When one impact of a neutral 5 eV H atom on freestanding monolayer h-BN (polar angle 0°, impact parameter 0.71 Å relative to the outermost B and 0.73 Å relative to the outermost N, 0 K, depth referenced to the highest host atom (negative above)) is calculated with r²SCAN molecular dynamics (remark: one trajectory, not a mean), the kinetic energy of the slab (at 14.2 fs) is 0.64 eV, the kinetic energy of the slab (at 16.7 fs) is 0.48 eV, the kinetic energy of the slab (at 19.1 fs) is 0.62 eV and the kinetic energy of the slab (at 60.9 fs) is 0.76 eV.

We ran r²SCAN molecular dynamics on one impact of a neutral 50 eV Ar atom on Si0.5Ge0.5(100)-(2×1), with one Cl on each dimer atom (incident along the normal, aimed at a point 0.1 Å from the highest atom, which is Cl, on a line that passes 0.10 Å from Cl 2.0 Å above the top and 0.75 Å from Ge at the top, slab at 0 K, depths below the host's highest atom, negative above it) (remark: one trajectory, not a mean) and found that its kinetic energy of the slab (at 0.8 fs) is 0.00 eV, its kinetic energy of the slab (at 5 fs) is 0.00 eV, its kinetic energy of the slab (at 9.2 fs) is 0.01 eV, its kinetic energy of the slab (at 13.5 fs) is 0.30 eV, its kinetic energy of the slab (at 18.8 fs) is 10.83 eV and its kinetic energy of the slab (at 20 fs) is 17.96 eV.

We ran r²SCAN molecular dynamics on one impact of a neutral 50 eV Ar atom on monoclinic HfO₂(-111) after chlorination, with terminal and bridging Cl densities of 2.3 and 6.9 per nm² (normal incidence, aimed at a point 0.1 Å from the middle of the widest gap between the top atoms, trajectory passing 0.14 Å from O 0.6 Å below the top and 1.89 Å from Hf 0.1 Å below the top, slab at 0 K, depth measured down from the host's highest atom, negative above it) (remark: one trajectory, not a mean) and found that its kinetic energy of the slab (at 0.8 fs) is 0.00 eV, its kinetic energy of the slab (at 5 fs) is 0.00 eV, its kinetic energy of the slab (at 9.2 fs) is 0.00 eV, its kinetic energy of the slab (at 13.4 fs) is 0.02 eV, its kinetic energy of the slab (at 17.7 fs) is 0.15 eV and its kinetic energy of the slab (at 22.2 fs) is 0.64 eV.

We ran r²SCAN molecular dynamics on one impact of a neutral 5 eV H atom on β-Si₃N₄(0001), bare and reconstructed (incidence along the surface normal, impact parameter 1.78 Å with respect to N at 0.8 Å depth and 0.46 Å with respect to Si at 1.9 Å depth, surface temperature 0 K, depth counted downward from the top host atom) (remark: one trajectory, not a mean) and found that its kinetic energy of the slab (at 12.6 fs) is 0.32 eV, its kinetic energy of the slab (at 14.8 fs) is 0.26 eV, its kinetic energy of the slab (at 16.9 fs) is 0.20 eV, its kinetic energy of the slab (at 19 fs) is 0.17 eV, its kinetic energy of the slab (at 23.3 fs) is 0.19 eV and its kinetic energy of the slab (at 25.4 fs) is 0.22 eV.

We ran r²SCAN molecular dynamics on one impact of a neutral 5 eV H atom on bare MgO(100) (incident along the normal, on a line that passes 1.09 Å from O at the top and 1.11 Å from Mg at the top, slab at 0 K, depths below the host's highest atom, negative above it) (remark: the total energy wasn't well conserved; one trajectory, not a mean) and found that its kinetic energy of the slab (at 11.9 fs) is 0.54 eV, its kinetic energy of the slab (at 15.4 fs) is 0.97 eV, its kinetic energy of the slab (at 55.2 fs) is 1.84 eV, its kinetic energy of the slab (at 106.2 fs) is 1.94 eV, its kinetic energy of the slab (at 156.6 fs) is 1.90 eV and its kinetic energy of the slab (at 217.4 fs) is 2.09 eV.

We ran r²SCAN molecular dynamics on one impact of a neutral 15 eV Ar atom on initially clean Cu(111) carrying 9.1 Cl per square nanometre (normal impact, in-plane distance from the aim point 0.84 Å for Cl (height 1.6 Å) and 0.17 Å for Cu (depth 0.4 Å), sample at 0 K, depths referenced to the topmost host atom, negative outward) (remark: the total energy wasn't well conserved; one trajectory, not a mean) and found that its kinetic energy of the slab (at 297.5 fs) is 4.19 eV and its kinetic energy of the slab (at 538.6 fs) is 3.15 eV.

We ran r²SCAN molecular dynamics on one impact of a neutral 25 eV Ar atom on amorphous Al₂O₃ with fluorine, reconstructed (impinging along the normal 0.1 Å from the top atom (F), path 0.07 Å from F raised 1.3 Å above the top and 0.98 Å from Al at the top, 0 K substrate, depth positive below the host's top atom, negative above) (remark: one trajectory, not a mean; a learned potential made the glass) and found that its kinetic energy of the slab (at 100.9 fs) is 8.82 eV, its kinetic energy of the slab (at 142.9 fs) is 10.28 eV, its kinetic energy of the slab (at 181.9 fs) is 9.98 eV, its kinetic energy of the slab (at 237.7 fs) is 7.98 eV, its kinetic energy of the slab (at 264.7 fs) is 7.22 eV and its kinetic energy of the slab (at 306.7 fs) is 6.96 eV.

When one impact of a neutral 25 eV Xe atom on (100)-oriented Si slab with a 2×1 reconstruction and every dimer atom singly terminated by F (normal incidence, aimed 0.1 Å from the highest Si atom, on a line passing 0.59 Å from an F 1.5 Å above the top and 0.10 Å from an Si at the top, slab at 0 K, depths below the host's highest atom, negative above it) is calculated with r²SCAN molecular dynamics (remark: one trajectory, not a mean), the kinetic energy of the slab (at 1.3 fs) is 0.00 eV, the kinetic energy of the slab (at 11.6 fs) is 0.00 eV, the kinetic energy of the slab (at 22.4 fs) is 0.05 eV, the kinetic energy of the slab (at 33.6 fs) is 1.46 eV, the kinetic energy of the slab (at 36.1 fs) is 2.43 eV and the kinetic energy of the slab (at 46.2 fs) is 8.03 eV.

When one impact of a neutral 50 eV Ar atom on bare Ge(100) p(2x2) slab with tilted dimers (normal incidence aimed 0.78 Å from one Ge and 1.28 Å from another, these lying 3.0 Å and 4.4 Å below the top respectively, slab at 0 K, host's highest atom as depth zero with negative values above it) is calculated with r²SCAN molecular dynamics (remark: one trajectory, not a mean), the kinetic energy of the slab (at 650.1 fs) is 7.90 eV and the kinetic energy of the slab (at 692.1 fs) is 8.95 eV.

When one impact of a neutral 15 eV Ar atom on ML WS₂ (launched straight down at a 0 K slab, toward a spot 0.1 Å from the middle of the widest space between top atoms, on a line 1.73 Å from one top S and 1.87 Å from a second, depths counted down from the highest host atom, negative values lying above it) is calculated with r²SCAN molecular dynamics (remark: one trajectory, not a mean), the kinetic energy of the slab (at 1.3 fs) is 0.00 eV, the kinetic energy of the slab (at 8.9 fs) is 0.00 eV, the kinetic energy of the slab (at 16.7 fs) is 0.02 eV, the kinetic energy of the slab (at 25 fs) is 0.29 eV, the kinetic energy of the slab (at 33.3 fs) is 1.54 eV and the kinetic energy of the slab (at 39.1 fs) is 2.45 eV.

When one impact of a neutral 50 eV Ar atom on Mo(110)(2×1)-O at half-monolayer coverage, threefold-hollow sites (incident along the normal, aimed at a point 0.1 Å from the middle of the widest gap between the top atoms, on a line that passes 1.57 Å from Mo 0.1 Å below the top and 1.60 Å from Mo 0.1 Å below the top, slab at 0 K, depth below the host's uppermost atom (above it counts as negative)) is calculated with r²SCAN molecular dynamics (remark: one trajectory, not a mean), the kinetic energy of the slab (at 0.8 fs) is 0.00 eV, the kinetic energy of the slab (at 5 fs) is 0.00 eV, the kinetic energy of the slab (at 9.2 fs) is 0.00 eV, the kinetic energy of the slab (at 13.4 fs) is 0.01 eV, the kinetic energy of the slab (at 17.8 fs) is 0.08 eV and the kinetic energy of the slab (at 22.5 fs) is 1.02 eV.

When one impact of a neutral 25 eV Ar atom on rearranged form of amorphous SiO2 with F (incident along the normal, aimed at a point 0.1 Å from the highest Si atom, on a line that passes 0.89 Å from F 0.8 Å above the top and 0.10 Å from Si 0.4 Å below the top, slab at 0 K, depths below the host's highest atom, negative above it) is calculated with r²SCAN molecular dynamics (remark: one trajectory, not a mean; a learned potential made the glass), the kinetic energy of the slab (at 1.2 fs) is 0.00 eV, the kinetic energy of the slab (at 7.1 fs) is 0.00 eV, the kinetic energy of the slab (at 13.1 fs) is 0.05 eV, the kinetic energy of the slab (at 19.5 fs) is 2.36 eV, the kinetic energy of the slab (at 21 fs) is 4.04 eV and the kinetic energy of the slab (at 28.3 fs) is 11.34 eV.